Calculated properties

Formula	Symmetry	System	Method	Remark	Result
[1-210] symmetric tilt grain boundary with boundary plane (10-16) in hcp Zr	-	-	r²SCAN	-	shortest Zr-Zr distance 2.87 Å
B1 MgO	-	O-site N adjacent to a vacant Mg site, charge -1, spin 1, about C2v symmetry, nucleus: Mg with 5 O at 2.03 to 2.15 Å and 1 N at 2.19 Å, 2.19 Å from the atom with the most spin, mean of 4 alike	DD-PBE0 on HSE06 geometries	the isotropic part lacks core polarization	isotropic ²⁵Mg hyperfine coupling a 1.31 MHz; axial ²⁵Mg hyperfine coupling b (A∥ = a + 2b) -0.57 MHz
β-Si3N4	P63/m	Si-site C adjacent to Si-site Ti, net spin 0 μB at charge 0 and 1 μB at charge -1, in a metastable form at charge 0	r²SCAN	such energies were too low in their lab check	vertical emission energy if radiative (electron capture at charge 0) 1.70 eV; vertical photoionization energy (electron release from charge -1) 2.90 eV; vertical emission energy if radiative (hole capture at charge -1) 2.09 eV; vertical photoionization energy (hole release from charge 0) 3.29 eV
Ag interstitial in a-ZrSiO4	-	mean over cells' lowest sites	PBEsol on r²SCAN geometries	not checked against measurements; a learned potential made the glass; inside a band	transition level above valence band (+2/+1) -0.03 eV
rock salt ZnO with Y on 12.5% of the cation sites and compensating vacancies on 6.25% of the cation sites	-	stress-free, one quasi-random Zn39Y6O48 cell	r²SCAN+rVV10	-	volume per cation site 20.44 Å³
gaseous MgCp(SiMe3)	-	name: (cyclopentadienyl)(trimethylsilyl)magnesium	G0W0@ωB97X-D3(BJ)//ωB97X-D3(BJ)	not checked against measurements	binding energy of occupied level 8 (counted from the highest, with levels of like energy grouped) 15.0 eV; binding energy of occupied level 9 (counted from the highest, with levels of like energy grouped) 17.5 eV; binding energy of occupied level 10 (counted from the highest, with levels of like energy grouped) 18.0 eV; binding energy of occupied level 11 (counted from the highest, with levels of like energy grouped) 21.6 eV; binding energy of occupied level 12 (counted from the highest, with levels of like energy grouped) 22.5 eV; binding energy of occupied level 13 (counted from the highest, with levels of like energy grouped) 22.5 eV
Si	Fd-3m	Zr on Si's site at the perfect screw dislocation, Burgers vector 1/2⟨110⟩, line along ⟨110⟩, core structure: glide set, reconstructed with a double period, one defect per 15.4 Å of line	dielectric-dependent r²SCAN hybrid on r²SCAN geometries	the same calculation in r2SCAN missed its lab check	binding energy to the dislocation (positive if they attract, charge 0) 1.92 eV
indium gallium oxide (amorphous, 1 In per 5 Ga)	-	Ga atom (bonded to 5 O at 1.88 to 2.00 Å) (the higher in coupling of 2 such), defect-free, quenched sample 4	r²SCAN	such values missed their lab check; a learned potential made the glass	quadrupole coupling C_Q of ⁷¹Ga 8.5 MHz; field-gradient asymmetry η 0.49
combined attack of H3PO4 and H3O⁺ on a Si(CH3)(OH)2-NHSiH3 cluster representing SiCN with Si–N bond rupture in aqueous medium	-	3 further explicit waters, etchant at 1 mol/L, its parts already together, associative path	PBE0-D3(BJ)/SMD//B3LYP-D4	this method missed its lab check; in ωB97M-V/SMD it lies below a neighboring minimum, so is no barrier from that side	Gibbs energy of the second transition state relative to the separated reactants (Si-N breaks, 25 °C) 11.2 kJ/mol
*Al(C2H5)Cl → *Al(C2H5) + *Cl on NiAl(100) (Al-terminated)	-	-	RPBE//rev-vdW-DF2	-	activation barrier from the adsorbed reactant 0.08 eV
Al(CH3CH(CH2)CH3)2I adsorbed on Al-terminated D023-ZrAl3(110)	-	-	r²SCAN+rVV10//rev-vdW-DF2	the same calculation in rev-vdW-DF2 missed its lab check on binding energies; some starts fell apart, so it may be short-lived	harmonic free energy of adsorption at 10 Pa (200 °C) -0.27 eV; harmonic free energy of adsorption at 10 Pa (300 °C) 0.03 eV; harmonic free energy of adsorption at 10 Pa (400 °C) 0.33 eV
clean buckled-dimer Ge(100)-p(2×2)	-	reaction SiH(NMe2)3 → SiH(NMe2)2* + NMe2* (dissociative adsorption), 1.28 nm² cell	RPBE//r²SCAN+rVV10	not checked against measurements	adsorption energy before reaction (negative if bound) 0.57 eV; reaction energy (from the separated reactants to the product) 0.37 eV; reaction energy (from the separated reactants to the product, at the best site found) 0.28 eV
θ-Al2O3	C2/m	vacant Al site adjacent to an interstitial H atom, charge -1, spin 1/2, on the Al site with 4 O at a mean 1.77 Å, about Cs symmetry, nucleus: Al with 4 O at 1.73 to 1.79 Å, 3.19 Å from the atom with the most spin	HSE06	-	net spin on the atom (in its Voronoi cell) -0.001 electrons
bare Rh(111) surface	-	F atom (bonded to C; F-C 1.35 Å; one of 4 alike) of intact adsorbed hexafluorobutadiene, coverage 1.01 per nm²	RPBE ΔSCF on r²SCAN+rVV10 geometries	not checked against measurements	core-level F 1s binding-energy shift (relative to F bonded to C in gaseous C4F6, F-C 1.31 Å, after adding the adsorbate-free surface's work function) -4.19 eV
Ge-Si bond oxidation in an aqueous medium with HO2⁻ as the oxidant (SiGe represented by a GeH2(SiH3)-SiH3 cluster)	-	4 further explicit waters, etchant at 1 mol/L, multistep oxidation	ωB97M-V/SMD//B3LYP-D4	this method missed its lab check	Gibbs energy of the product complex relative to the separated reactants (25 °C) -415.3 kJ/mol
a shorted capacitor of tetragonal (P4mm) PbTiO3 (001) between Ru-ended RuAl(001) electrodes	-	16 cation planes thick, ending in TiO2 below and PbO above, CsCl-type RuAl strained to fit the film, abrupt single-domain model, polarized away from the top interface	r²SCAN+rVV10	not checked against measurements; the electrode is strained by up to 8.0%; carriers spilled into the film in r2SCAN+rVV10, so barriers and fields reflect a pinned band edge, not the interface	out-of-plane polarization in the film's middle as a share of the bulk's 91 %